DFT results

1. KLa2MnO5 (Immm, No. 71), up-up-down spin configuration: AM05 electronic density of states near the Fermi level (within about 0.4 eV) 0.233 states/eV per atom, spin polarization near the Fermi level 12.08 %, maximum local spin moment 3.595 μ_B, relative total energy (ferromagnetic start = 0) 75.00 meV per Mn atom